Computed values

compound; case; theory; remark; activation barrier [eV]
a-Si₃N₄ with an areal density of 4.3 per nm² for NH₂ and 4.3 per nm² for NH; "reaction C6H5S* + H* → PhSH at a full inhibitor layer of benzenethiol (bound by PhSH + NH2* → C6H5S* + NH3; 3.4 per nm²), 1.16 nm² cell"; rev-vdW-DF2//r2SCAN+rVV10; "r2SCAN+rVV10 missed its lab check on layers' densities and losses; from a constrained structure, not a true saddle; its edge-sharing tetrahedra may be unusually reactive; one patch of a glass that a learned potential made; the slab has a lower form"; 2.68